DFT results

| compound | space group | method | result |
|---|---|---|---|
| Mg₅SeS₄ | I4/mmm, tetragonal | Boltzmann equation in the hybrid HSE06 | wave-like tunneling fraction of κL at room temperature from the Boltzmann transport equation with HSE06 6.69 %; ratio of κL along the most conductive direction to that along the least conductive at room temperature (Boltzmann transport, HSE06) 1.48; phonon thermal conductivity κph in the direction where it is lowest, from the Boltzmann equation with HSE06 at room temperature 5.34 W/m-K; mean relative phonon linewidth at room temperature (BTE, HSE06) 2.37 %; orientation-averaged phonon thermal conductivity at room temperature calculated with the HSE06 hybrid functional 7 W/m-K |
| wurtzite-derived MgGeN₂ | - | Boltzmann equation in the hybrid HSE06 | wave-like tunneling fraction of κL at room temperature from the Boltzmann transport equation with HSE06 0.43 %; ratio of κL along the most conductive direction to that along the least conductive at room temperature (Boltzmann transport, HSE06) 1.08; phonon thermal conductivity κph in the direction where it is lowest, from the Boltzmann equation with HSE06 at room temperature 64.18 W/m-K; mean relative phonon linewidth at room temperature (BTE, HSE06) 0.41 %; average lattice thermal conductivity at room temperature from the Boltzmann transport equation (HSE06) 67.00 W/m-K; isotropically averaged κph for 20 nm grains at room temperature at the HSE06 level 10.27 W/m-K |
| MgGeAs₂ | I4̄2d, tetragonal | Boltzmann equation in the hybrid HSE06 | wave-like tunneling fraction of κL at room temperature from the Boltzmann transport equation with HSE06 1.00 %; ratio of κL along the most conductive direction to that along the least conductive at room temperature (Boltzmann transport, HSE06) 1.14; phonon thermal conductivity κph in the direction where it is lowest, from the Boltzmann equation with HSE06 at room temperature 15.05 W/m-K; mean relative phonon linewidth at room temperature (BTE, HSE06) 0.60 %; orientation-averaged phonon thermal conductivity at room temperature calculated with the HSE06 hybrid functional 15.7 W/m-K |
| KGd₂CuS₄ | Cmcm, orthorhombic | Boltzmann equation in the hybrid HSE06 | wave-like tunneling fraction of κL at room temperature from the Boltzmann transport equation with HSE06 6.16 %; mean relative phonon linewidth at room temperature (BTE, HSE06) 2.50 % |